## trigonal ZrPtSSe3 (space group P3m1)
r2SCAN+D3(BJ) results
volume per atom: 22.9 A^3/atom

## FeCo3Cu2 (space group P2/m)
r2SCAN meta-GGA results
remark: without LO-TO splitting
highest optical phonon frequency at Γ: 288 cm-1